DFT results

Within PET-MAD-S 1.6 (machine-learned potential), cubic Mg4Ag3Au in Im-3m, no. 229 is found to have an arithmetic mean of the Voigt and Reuss shear moduli of 31.13 GPa, an E_VRH of 81.79 GPa, an ω_max(Γ) of the simulation cell of 255.5 cm-1, a mixing enthalpy with respect to Pm-3m MgAu and Pm-3m MgAg of -16.99 meV atom⁻¹, a ν (Hill average) of 0.314 and an aggregate compressional wave velocity V_P of 3.981 km s⁻¹.

Within PET-OMat-S (machine-learned potential), orthorhombic ordered TiGa0.5Al0.5 in Pmmm, no. 47 is found to have an arithmetic mean of the Voigt and Reuss shear moduli of 62.49 GPa and an E_VRH of 157.2 GPa.